Calculated properties

At the r2SCAN level, MgScIr₄ in F-43m, no. 216 (-1% uniaxial strain along [111]) shows a lattice constant a of 7.326 Å, a density of 14.16 g/cm³, a mean distance to the nearest neighbour of 2.723 Å, a shortest distance from Ir to its first shell of neighbours of 2.576 Å, a longest distance from Ir to its first shell of neighbours of 2.606 Å and a mean transverse strain of 0.290 %. According to PBEsol, Hf₄Ru₃Co in Pmmm, no. 47 has a lattice constant a of 3.187 Å, a lattice constant b of 4.502 Å, a lattice constant c of 8.987 Å, a density of 13.86 g/cm³, a mean distance to the nearest neighbour of 2.737 Å and a shortest distance from Co to its first shell of neighbours of 2.720 Å.